{"compound": "Ge3Si3N8", "space_group": "P-6", "system": "neutral Ge vacancy, 28-atom cell, from the pure elements", "method": "RPBE", "remark": "doubtful: it includes the strain energy of another functional's geometry", "formation enthalpy [eV]": 7.8}